Computed values

PBE+D3(BJ) run on Al4TeSeS2 [P3m1] finished: softest optical mode frequency at q = 0 (negative if unstable) = 24.17 cm-1
SevenNet-l3i5 (machine-learned potential) run on Nb3CrO8 [Immm] finished: softest optical mode frequency at q = 0 (negative if unstable) = 82.57 cm-1
PBE+D3(BJ) run on 1T-NiTe2 [P-3m1], +2% biaxial strain in the (0001) plane finished: softest optical mode frequency at q = 0 (negative if unstable) = 73.07 cm-1
MACE-MPA-0 (machine-learned potential) run on NaCl-type SnP, -3% uniaxial strain along [001] finished: softest optical mode frequency at q = 0 (negative if unstable) = 96.47 cm-1